crystal, system, method, remark, result
amorphous Al2O3 with a surface F density of 7.2 nm⁻², "bis(ethylcyclopentadienyl)ruthenium adsorbed on a full inhibitor layer of (dimethylamino)trimethylsilane (bound by SiMe3(NMe2) → SiMe3(NMe2)*; 0.9 per nm²), 1.11 nm² periodic slab model", rev-vdW-DF2//r²SCAN+rVV10, not checked against measurements; crowded by its periodic images; one patch of a glass that a learned potential made; the slab has a lower form, "molecular adsorption energy, E(surface + molecule) − E(surface) − E(molecule) -0.99 eV"
"4H-SiC(0001), with one H on each top Si atom", "tetrakis(ethylmethylamido)hafnium adsorbed, 1.56 nm² cell", transition-state theory on HSE06-D3(BJ)//r²SCAN+rVV10, not checked against measurements; on the hexagonally stacked one of this polytype's two terraces, log10 k_des (k_des in s⁻¹) for desorption of the intact molecule at 150 °C 9.9; log10 k_des (k_des in s⁻¹) for desorption of the intact molecule at 250 °C 11.7; log10 k_des (k_des in s⁻¹) for desorption of the intact molecule at 350 °C 12.8
bare copper(110), "MoCl5 adsorbed on a full inhibitor layer of aniline (bound by aniline → C6H6N* + ½ H2; 3.7 per nm²), 1.08 nm² periodic slab model", rev-vdW-DF2//r²SCAN+rVV10, "not checked against measurements; it binds more strongly between the inhibitors; the adsorbed precursor is ionized, so this holds only at about one per cell", "molecular adsorption energy, E(surface + molecule) − E(surface) − E(molecule) -1.17 eV"
bare tungsten(110), "reaction [C4H9S]* + Hf(NMe2)4 → NMe2* + [C4H9S]Hf(NMe2)3 (Hf(NMe2)4 = tetrakis(dimethylamido)hafnium) at a full inhibitor layer of butanethiol (bound by BuSH → C4H9S* + ½ H2; 6.1 per nm²), cell footprint 1.48 nm², gas pressure set to 10 Pa", transition-state theory on rev-vdW-DF2//r²SCAN+rVV10, "not checked against measurements; an inhibitor lifts off the surface, over an unknown barrier; from a constrained structure, not a true saddle; with estimated vibrations", "common logarithm of the forward reaction rate coefficient (per second, from the adsorbed state) at 250 °C -71.3"
"amorphous WO3 with 4.1 OH per nm² (a model of tungsten's native oxide), carrying the product of MoO2(acac)2 → MoO2(acac)* + acac*", "reaction MoO2(acac)* + H2 → MoHO2* + Hacac, 1.46 nm² cell", r²SCAN+rVV10, one patch of a glass that a learned potential made; the precursor's own reaction is doubtful, "ZPE correction to the transition-state energy, relative to the separated reactants 0.13 eV"
"TiN (100), bare", "reaction Ru(EtCp)(NC4H4) → C11H12NRu* + H* (by C-H scission, on the surface's metal atoms; Ru(EtCp)(NC4H4) = (ethylcyclopentadienyl)(pyrrolyl)ruthenium) at a full inhibitor layer of butanethiol (bound by BuSH → C4H9S* + ½ H2; 5.6 per nm²), less one molecule per cell,, cell footprint 1.78 nm², gas pressure set to 10 Pa", transition-state theory on r²SCAN+rVV10, "not checked against measurements; from a constrained structure, not a true saddle; the final products' energy is unknown; the reference layer relaxed to a lower form; with estimated vibrations", "log10 of the net turnover frequency in s⁻¹ at 150 °C, neglecting competing reactions -48.1; log10 of the net turnover frequency in s⁻¹ at 250 °C, neglecting competing reactions -39.1; log10 of the net turnover frequency in s⁻¹ at 350 °C, neglecting competing reactions -32.9"
a-Ta2O5 slab with 4.7 surface OH per nm², "reaction O-H* + MoCp2H2 → O-MoH(C5H5)2* + H2 (MoCp2H2 = bis(cyclopentadienyl)dihydridomolybdenum), 1.27 nm² periodic slab model", optB88-vdW//r²SCAN+rVV10, not checked against measurements; a structure isn't fully relaxed; one patch of a glass that a learned potential made; the slab has a lower form, "energy change of reaction from isolated reactants to adsorbed products -1.37 eV; ΔE_rxn (separated reactants → separated products) -1.28 eV; byproduct desorption energy, E_des 0.09 eV"
"Ru(0001), with a quarter layer of O in hcp hollows (2×2)", "reaction [C6H5N]* + Hf(NMe2)4 → NMe2* + [C6H5N]Hf(NMe2)3 (Hf(NMe2)4 = tetrakis(dimethylamido)hafnium) at a full inhibitor layer of aniline (bound by aniline → C6H6N* + ½ H2; 4.0 per nm²), less one molecule per cell,, 1.76 nm² cell", r²SCAN+rVV10, -, min of the two reacting Hf-N distances at the TS 2.41 Å; longer of the two Hf-N distances involved in the reaction at the transition state 2.62 Å; reacting N···Ru separation at the transition state 2.20 Å
"O-precovered Mo(110) (θ = 0.5 ML, threefold hollows, 2×1 structure)", "reaction Hf(NMe2)4 → C8H23HfN4* + H* (by C-H scission, on the surface's metal atoms; Hf(NMe2)4 = tetrakis(dimethylamido)hafnium) at a full inhibitor layer of butanethiol (bound by BuSH → C4H9S* + ½ H2; 5.0 per nm²), less one molecule per cell,, 1.82 nm² periodic slab model", r²SCAN+rVV10, "an unconfirmed saddle; the inhibitors move aside, over an unknown barrier; the reference layer relaxed to a lower form", reacting C···H separation at the transition state 1.79 Å; reacting H···Mo separation at the transition state 2.28 Å; reacting C···Mo separation at the transition state 3.74 Å
a-TiO2 slab with 4.1 surface OH per nm², "TiCl4 adsorbed on a full inhibitor layer of acetylacetone (enol) (bound by Hacac + OH* → C5H7O2* + H2O; 2.0 per nm²), cell footprint 1.46 nm², gas pressure set to 10 Pa", transition-state theory on rev-vdW-DF2//r²SCAN+rVV10, not checked against measurements; one patch of a glass that a learned potential made; with estimated vibrations, "common logarithm of the fraction of sites occupied by the intact molecule at equilibrium at 250 °C, disregarding reactions -4.5"
a-SiO2 slab with 4.1 surface OH per nm², "trihydrido(trimethylamine)aluminium adsorbed, 1.45 nm² periodic slab model", rev-vdW-DF2//r²SCAN+rVV10, not checked against measurements; one patch of a glass that a learned potential made; the slab has a lower form, "molecular adsorption energy, E(surface + molecule) − E(surface) − E(molecule) -1.14 eV"
hydrogen-terminated silicon (110) surface with one H atom on each topmost Si, "Ge2H6 adsorbed, 1.25 nm² periodic slab model", r²SCAN+rVV10, -, minimum Ge(molecule)–H(surface) distance 2.97 Å